Calculated properties

crystal & symmetry & method & result & observed \\
\hline
tetragonal NiPd3 & #139 & DFT (r2SCAN) & density 11.20 g/cm³; energy above competing phases 44 meV/atom; cohesive energy 4.22 eV/atom; states at Fermi level 1.07 per eV per atom & - \\
cubic NpNi4Pt & #216 & DFT (r2SCAN) & density 13.60 g/cm³; energy above competing phases 41 meV/atom; cohesive energy 5.10 eV/atom; states at Fermi level 1.54 per eV per atom & - \\
Bi2GeTe4 & R-3m & r²SCAN+D4 & density 7.24 g/cm³; energy above competing phases 29 meV/atom & density = 7.512 g/cm³ (trigonal, calculated from X-ray cell) \\
orthorhombic Ca2HfO4 & #55 & r²SCAN+rVV10 & density 5.90 g/cm³; energy above competing phases 4 meV/atom; cohesive energy 6.80 eV/atom & - \\